Calculated properties

## Zr in fcc Cu at the Σ = 11 symmetric tilt boundary, GB plane (332), rotation axis [1-10], substituting for Cu 1.1 Å from the boundary plane, one solute atom per 1.20 nm²
DFT-r2SCAN results
remark: this method missed its lab check
E_seg vs. substitutional solute in bulk Cu (E_seg < 0: segregation favored): -0.71 eV